Calculated properties

According to GGA-PBEsol, WMoP2I2 (P-6m2) has an average DOS within approximately ±0.2 eV of the Fermi level of 0.615 states/eV per atom.
At the GGA-PBE level, Co$_2$Pt$_2$SiGe (P$\bar{6}$m2) shows an average DOS within approximately ±0.2 eV of the Fermi level of 0.659 states/eV per atom, a spin polarisation of the electronic states near the Fermi level of -20.45 % and a largest atomic spin magnetic moment of 0.995 Bohr magnetons.
According to r²SCAN, Hf$_4$Al$_2$CN (P$\bar{3}$m1) ((0001)-plane biaxial strain: +0.5%) has an average DOS within approximately ±0.2 eV of the Fermi level of 0.340 states/eV per atom.
At the LDA (VWN) level, Sc$_2$MgTl intermetallic (Fm$\bar{3}$m) (cell parameters taken from Li$_2$MgTl) shows an average DOS within approximately ±0.2 eV of the Fermi level of 0.958 states/eV per atom and a Fermi-surface average of v$_F$ of 1.666 10⁵ m/s.